| crystal | space group | method | remark | Ag2GaBO4–Cu2GaBO4 mixing energy (I-4 endmembers as reference) [meV per atom] |
|---|---|---|---|---|
| CuAgGaBO4 | I-4 | DFT (PBEsol) | doubtful: the cell and its end members may not have kept one structure | 4.647 |